Computed values

compound & method & remark & result \\
\hline
amorphous Si$_{0.62}$Al$_{0.38}$O$_x$N$_y$ (N/(N+O) = 0.1) & r2SCAN with HSE06's shift & a learned potential made the glass & calculated Tauc gap energy E$_T$ 6.20 eV; refractive index at 633 nm 1.605 \\
amorphous Se$_{69}$Ge$_{31}$ & r2SCAN with HSE06's shift & a learned potential made the glass; this method failed a lab check: Tauc gap, between like materials & calculated Tauc gap energy E$_T$ 1.56 eV \\
amorphous Si$_{0.95}$Al$_{0.05}$O$_x$N$_y$ (N/(N+O) = 0.3) & r2SCAN with HSE06's shift & a learned potential made the glass & calculated Tauc gap energy E$_T$ 5.31 eV; refractive index at 633 nm 1.630 \\
amorphous ZrO$_2$-Bi$_2$O$_3$-TiO$_2$ (23.4 mol% TiO$_2$ and 17 mol% Bi$_2$O$_3$, balance ZrO$_2$) & r2SCAN with HSE06's shift & a learned potential made the glass & calculated Tauc gap energy E$_T$ 3.87 eV; refractive index at 633 nm 2.297 \\
amorphous B$_2$O$_3$-doped SiO$_2$ (19 mol% B$_2$O$_3$) & r2SCAN with HSE06's shift & a learned potential made the glass & calculated Tauc gap energy E$_T$ 8.26 eV; refractive index at 633 nm 1.460 \\
amorphous Si$_{0.94}$Al$_{0.06}$O$_x$N$_y$ (N/(N+O) = 0.13) & r2SCAN with HSE06's shift & a learned potential made the glass & calculated Tauc gap energy E$_T$ 5.89 eV; refractive index at 633 nm 1.544 \\
amorphous La$_2$O$_3$-TiO$_2$-Nb$_2$O$_5$ (37.8 mol% La$_2$O$_3$ and 10.4 mol% Nb$_2$O$_5$, balance TiO$_2$) & r2SCAN with HSE06's shift & a learned potential made the glass & calculated Tauc gap energy E$_T$ 4.54 eV; refractive index at 633 nm 2.157 \\
amorphous Sb$_{49}$S$_{27}$Se$_{24}$ & r2SCAN with HSE06's shift & a learned potential made the glass; this method failed a lab check: Tauc gap, between like materials & calculated Tauc gap energy E$_T$ 1.16 eV \\
amorphous Ga50Ge20W20Si10 oxide & r2SCAN with HSE06's shift & a learned potential made the glass & calculated Tauc gap energy E$_T$ 4.28 eV; refractive index at 633 nm 1.778 \\
amorphous Se$_{50}$Te$_{37}$Ge$_{13}$ & r2SCAN with HSE06's shift & a learned potential made the glass; this method failed a lab check: Tauc gap, between like materials & calculated Tauc gap energy E$_T$ 0.880 eV \\
amorphous SiO$_2$-B$_2$O$_3$-MgO-Al$_2$O$_3$ (21.4 mol% MgO, 13.1 mol% B$_2$O$_3$ and 6 mol% Al$_2$O$_3$, balance SiO$_2$) & r2SCAN with HSE06's shift & a learned potential made the glass & calculated Tauc gap energy E$_T$ 6.85 eV; refractive index at 633 nm 1.513 \\
amorphous La50Ti31Ta19 oxide & r2SCAN with HSE06's shift & a learned potential made the glass & calculated Tauc gap energy E$_T$ 4.61 eV; refractive index at 633 nm 2.132 \\
amorphous Al$_2$O$_3$/La$_2$O$_3$-doped HfO$_2$ (2.6 mol% Al$_2$O$_3$ and 2.6 mol% La$_2$O$_3$) & r2SCAN with HSE06's shift & a learned potential made the glass & calculated Tauc gap energy E$_T$ 5.52 eV; refractive index at 633 nm 2.068 \\
amorphous Si69Mg31 oxynitride with 50% N & r2SCAN with HSE06's shift & a learned potential made the glass & calculated Tauc gap energy E$_T$ 5.09 eV; refractive index at 633 nm 1.802 \\
amorphous SiO$_2$-B$_2$O$_3$-Na$_2$O (26.8 mol% B$_2$O$_3$ and 18.1 mol% Na$_2$O, balance SiO$_2$) & r2SCAN with HSE06's shift & a learned potential made the glass & calculated Tauc gap energy E$_T$ 6.68 eV; refractive index at 633 nm 1.481 \\
amorphous Ta$_2$O$_5$-Bi$_2$O$_3$ (43 mol% Bi$_2$O$_3$, balance Ta$_2$O$_5$) & r2SCAN with HSE06's shift & a learned potential made the glass & calculated Tauc gap energy E$_T$ 4.07 eV; refractive index at 633 nm 2.254 \\
amorphous Se$_{66}$Te$_{25}$P$_9$ & r2SCAN with HSE06's shift & a learned potential made the glass; this method failed a lab check: Tauc gap, between like materials & calculated Tauc gap energy E$_T$ 1.05 eV \\
amorphous Ti87Pb13 oxide & r2SCAN with HSE06's shift & a learned potential made the glass & calculated Tauc gap energy E$_T$ 3.83 eV; refractive index at 633 nm 2.405 \\
amorphous Al$_2$O$_3$-SiO$_2$-GeO$_2$ (28.2 mol% Al$_2$O$_3$ and 21.8 mol% GeO$_2$, balance SiO$_2$) & r2SCAN with HSE06's shift & a learned potential made the glass & calculated Tauc gap energy E$_T$ 5.03 eV; refractive index at 633 nm 1.595 \\
amorphous Zn71Ga15W14 oxide & r2SCAN with HSE06's shift & a learned potential made the glass & calculated Tauc gap energy E$_T$ 3.30 eV; refractive index at 633 nm 2.004 \\
amorphous Te$_{56}$Si$_{21}$Ge$_{15}$Se$_8$ & r2SCAN with HSE06's shift & a learned potential made the glass; this method failed a lab check: Tauc gap, between like materials & calculated Tauc gap energy E$_T$ 0.984 eV \\
amorphous Ta$_2$O$_5$-Nb$_2$O$_5$-Bi$_2$O$_3$ (30 mol% Nb$_2$O$_5$ and 20 mol% Bi$_2$O$_3$, balance Ta$_2$O$_5$) & r2SCAN with HSE06's shift & a learned potential made the glass & calculated Tauc gap energy E$_T$ 4.13 eV; refractive index at 633 nm 2.170 \\
amorphous Al$_2$O$_3$-GeO$_2$ (34.2 mol% Al$_2$O$_3$, balance GeO$_2$) & r2SCAN with HSE06's shift & a learned potential made the glass & calculated Tauc gap energy E$_T$ 4.50 eV; refractive index at 633 nm 1.724 \\
amorphous Ta50Bi20Pb15Ti15 oxide & r2SCAN with HSE06's shift & a learned potential made the glass & calculated Tauc gap energy E$_T$ 4.02 eV; refractive index at 633 nm 2.245 \\